First-principles data

Ru7Co3 (No. 187) by r2SCAN-L (remark: doubtful: it includes the strain energy of another functional's geometry) → E_f 0.1 eV atom⁻¹
Sr2Ca2SO3 (No. 44) by DFT (PBEsol) → E_f -2.6 eV atom⁻¹
Y5HfP6 (No. 12) by r2SCAN+SOC (remark: doubtful: it includes the strain energy of another functional's geometry) → E_f -1.8 eV atom⁻¹
Mg2CuNiGe2 (No. 72) by MACE-MPA-0 (machine-learned potential) → E_f -0.3 eV atom⁻¹
Ti3Zn2Ga (No. 123) by HSE06 hybrid DFT (remark: doubtful: it includes the strain energy of another functional's geometry) → E_f -0.3 eV atom⁻¹
ScTaO4 (scandium tantalate) (No. 10) by rVV10 → E_f -3.2 eV atom⁻¹
HfNb2MoC4 (C2/m) by MACE-MPA-0 (machine-learned potential) → E_f -0.5 eV atom⁻¹
La2ZnAg7 (Amm2) by PET-OMat-S (machine-learned potential) → E_f -0.2 eV atom⁻¹
Sc4Pd5Ag (No. 123) by DFT (PBEsol) → E_f -0.8 eV atom⁻¹
ZrTiNbN3 (No. 15) by DFT (PBEsol) → E_f -1.7 eV atom⁻¹
RhNi2Te6 (No. 162) by r2SCAN+rVV10 (remark: doubtful: it includes the strain energy of another functional's geometry) → E_f -0.3 eV atom⁻¹
In4AsNSb2 (Pm) by DFT (PBEsol) → E_f 0.1 eV atom⁻¹
PdPtNi6B4 (Amm2) by r2SCAN meta-GGA → E_f -0.2 eV atom⁻¹
AlGaGe2Se2 (P2/m) by PBEsol+D3(BJ) (remark: doubtful: it includes the strain energy of another functional's geometry) → E_f -0.4 eV atom⁻¹
SrCaNH (No. 74) by vdW-DF3-opt2 → E_f -0.9 eV atom⁻¹
LiSO3F (lithium fluorosulfonate) (No. 12) by r2SCAN+rVV10 → E_f -2.0 eV atom⁻¹
Zr6AlGaP (No. 174) by HSE06 hybrid DFT → E_f -0.8 eV atom⁻¹
ordered Y2NBr0.5Cl2.5 (No. 8) by TPSS (remark: doubtful: it includes the strain energy of another functional's geometry) → E_f -2.2 eV atom⁻¹
Sc5AuCu4 (P4/mmm) by HSE06 hybrid DFT (remark: doubtful: it includes the strain energy of another functional's geometry) → E_f -0.4 eV atom⁻¹
Ag3Cu7 (P4/mmm) by DFT (PBEsol) → E_f 0.0 eV atom⁻¹
Ag2InSbSe4 (Aem2) by r2SCAN meta-GGA → E_f -0.3 eV atom⁻¹
ZrPdGe (No. 62) by r2SCAN+D3(BJ)+SOC → E_f -1.0 eV atom⁻¹
Ti4MnRh3 (No. 123) by r2SCAN+rVV10 → E_f -0.7 eV atom⁻¹
Ca2LaN2 (No. 166) by HSE06 hybrid DFT (remark: doubtful: it includes the strain energy of another functional's geometry) → E_f -1.0 eV atom⁻¹